DFT results

Within DFT (r2SCAN), LiScPb2O6 (R3, #146) is found to have a mean electron effective mass of 0.42 m_e.
Within BLYP, CaLa2Se3 (P-3m1) is found to have a formation energy of -2.09 eV/atom.
Li2Al (Cmcm, #63) was studied in DFT (PBEsol), where its density of states within about 0.2 eV of the Fermi level equals 0.377 states/eV per atom.
Within MACE-MPA-0+D3(BJ) (machine-learned potential), In3Al2PSb4 (C2) is found to have a shear modulus (Hill average) of 21.51 GPa, a Young's modulus (Hill average) of 57.04 GPa, a Poisson's ratio (Hill average) of 0.326, a Vickers hardness (empirical estimate) of 3.248 GPa, a longitudinal speed of sound in a polycrystal of 4.046 km/s and a transverse speed of sound in a polycrystal of 2.057 km/s.